Compound & Case & Method & Remark & Result \\
\hline
non-crystalline In-Zn oxide of metal composition In:Zn = 2:1 & sample 2, generated by quenching, no defect introduced & r2SCAN ΔSCF & such values missed their lab check; a learned potential made the glass & change in the mean O 1s − In 3d binding energy difference relative to crystalline In$_{2}$O$_{3}$ -0.14 eV; change in the mean O 1s − Zn 2p binding energy difference relative to crystalline ZnO -0.52 eV \\
amorphous In-Ga-Zn oxide (In:Ga:Zn = 1:4:1) & defect-free, quenched sample 1 & r2SCAN ΔSCF & such values missed their lab check; a learned potential made the glass & change in the mean O 1s − In 3d binding energy difference relative to crystalline In$_{2}$O$_{3}$ 0.25 eV; shift in mean XPS binding energy difference (O 1s − Ga 2p), referenced to crystalline β-phase Ga$_{2}$O$_{3}$ -0.14 eV; change in the mean O 1s − Zn 2p binding energy difference relative to crystalline ZnO -0.33 eV \\
amorphous In-Ga-Zn oxide (In:Ga:Zn = 2:1:1) & defect-free, quenched sample 5 & HSE06 ΔSCF on r2SCAN geometries & such values missed their lab check; a learned potential made the glass & change in the mean O 1s − In 3d binding energy difference relative to crystalline In$_{2}$O$_{3}$ 0.04 eV; shift in mean XPS binding energy difference (O 1s − Ga 2p), referenced to crystalline β-phase Ga$_{2}$O$_{3}$ -0.25 eV; change in the mean O 1s − Zn 2p binding energy difference relative to crystalline ZnO -0.21 eV \\
non-crystalline In-Zn oxide of metal composition In:Zn = 1:5 & sample 2, generated by quenching, no defect introduced & LAK ΔSCF on r2SCAN geometries & such values missed their lab check; a learned potential made the glass & change in the mean O 1s − In 3d binding energy difference relative to crystalline In$_{2}$O$_{3}$ -0.11 eV; change in the mean O 1s − Zn 2p binding energy difference relative to crystalline ZnO -0.49 eV \\
amorphous 1:1:2 indium-gallium-zinc oxide & sample 4, generated by quenching, no defect introduced & LAK ΔSCF on r2SCAN geometries & such values missed their lab check; a learned potential made the glass & change in the mean O 1s − In 3d binding energy difference relative to crystalline In$_{2}$O$_{3}$ 0.11 eV; shift in mean XPS binding energy difference (O 1s − Ga 2p), referenced to crystalline β-phase Ga$_{2}$O$_{3}$ -0.08 eV; change in the mean O 1s − Zn 2p binding energy difference relative to crystalline ZnO -0.32 eV \\
amorphous In-Zn oxide (In:Zn = 1:2) & defect-free, quenched sample 2 & r2SCAN ΔSCF & such values missed their lab check; a learned potential made the glass & change in the mean O 1s − In 3d binding energy difference relative to crystalline In$_{2}$O$_{3}$ 0.04 eV; change in the mean O 1s − Zn 2p binding energy difference relative to crystalline ZnO -0.48 eV \\
amorphous 2:2:1 indium-gallium-zinc oxide & sample 8, generated by quenching, no defect introduced & LAK ΔSCF on r2SCAN geometries & such values missed their lab check; a learned potential made the glass & change in the mean O 1s − In 3d binding energy difference relative to crystalline In$_{2}$O$_{3}$ 0.12 eV; shift in mean XPS binding energy difference (O 1s − Ga 2p), referenced to crystalline β-phase Ga$_{2}$O$_{3}$ -0.30 eV; change in the mean O 1s − Zn 2p binding energy difference relative to crystalline ZnO -0.20 eV \\
amorphous In-Zn oxide (In:Zn = 1:3) & defect-free, quenched sample 2 & LAK ΔSCF on r2SCAN geometries & such values missed their lab check; a learned potential made the glass & change in the mean O 1s − In 3d binding energy difference relative to crystalline In$_{2}$O$_{3}$ -0.02 eV; change in the mean O 1s − Zn 2p binding energy difference relative to crystalline ZnO -0.44 eV \\
In$_{2}$O$_{3}$ in the amorphous phase & sample 4, generated by quenching, no defect introduced & r2SCAN ΔSCF & such values missed their lab check; a learned potential made the glass & change in the mean O 1s − In 3d binding energy difference relative to crystalline In$_{2}$O$_{3}$ -0.09 eV \\
amorphous 5:1:6 indium-gallium-zinc oxide & sample 4, generated by quenching, no defect introduced & r2SCAN ΔSCF & such values missed their lab check; a learned potential made the glass & change in the mean O 1s − In 3d binding energy difference relative to crystalline In$_{2}$O$_{3}$ -0.04 eV; shift in mean XPS binding energy difference (O 1s − Ga 2p), referenced to crystalline β-phase Ga$_{2}$O$_{3}$ -0.49 eV; change in the mean O 1s − Zn 2p binding energy difference relative to crystalline ZnO -0.50 eV \\
amorphous In-Zn oxide (In:Zn = 1:1) & defect-free, quenched sample 2 & LAK ΔSCF on r2SCAN geometries & such values missed their lab check; a learned potential made the glass & change in the mean O 1s − In 3d binding energy difference relative to crystalline In$_{2}$O$_{3}$ -0.14 eV; change in the mean O 1s − Zn 2p binding energy difference relative to crystalline ZnO -0.44 eV \\
amorphous In-Ga-Zn oxide (In:Ga:Zn = 3:1:2) & defect-free, quenched sample 6 & LAK ΔSCF on r2SCAN geometries & such values missed their lab check; a learned potential made the glass & change in the mean O 1s − In 3d binding energy difference relative to crystalline In$_{2}$O$_{3}$ -0.04 eV; shift in mean XPS binding energy difference (O 1s − Ga 2p), referenced to crystalline β-phase Ga$_{2}$O$_{3}$ -0.37 eV; change in the mean O 1s − Zn 2p binding energy difference relative to crystalline ZnO -0.33 eV \\